MoTe (C2/m) / DFT (r2SCAN) / computed VBM–CBM gap 0.00 eV
KMnSb (P4/nmm) / hybrid DFT (HSE06) / computed VBM–CBM gap 1.76 eV
NaLaFeO4 (P4/nmm) / r²SCAN+U / computed VBM–CBM gap 0.00 eV
SrZn2AsP (P3m1) / DFT (r2SCAN) / computed VBM–CBM gap 0.92 eV
Ta3MoMn4 (Im-3m) / DFT (r2SCAN) / computed VBM–CBM gap 0.00 eV
ordered Hf0.25Zr0.75O2 (P-1) / DFT (r2SCAN) / computed VBM–CBM gap 4.23 eV
MnBAs2O8 (C2) / hybrid DFT (HSE06) / computed VBM–CBM gap 4.46 eV
Ir2O3 (R-3c), no spin / DFT (r2SCAN) / computed VBM–CBM gap 1.26 eV
Cu3NiAl4Se8 (P-4) / DFT (r2SCAN) / computed VBM–CBM gap 0.70 eV
Ni2AlSi (P4/mmm) / DFT (r2SCAN) / computed VBM–CBM gap 0.00 eV
TeF2 (Pnn2) / hybrid DFT (HSE06) / computed VBM–CBM gap 0.00 eV
corundum-type gallium oxide / hybrid DFT (HSE06) / computed VBM–CBM gap 4.62 eV [experiment: band gap 5.1 eV (α, corundum)]
MnCu2 (C2/m) / DFT (r2SCAN) / computed VBM–CBM gap 0.00 eV
MoFe3Al6Si2 (P4/mmm), spin-paired calculation / DFT (r2SCAN) / computed VBM–CBM gap 0.00 eV
Pb5HfO8 (P2/m) / hybrid DFT (HSE06) / computed VBM–CBM gap 2.56 eV
CaHg2Cl6 (P-31m) / hybrid DFT (HSE06) / computed VBM–CBM gap 3.48 eV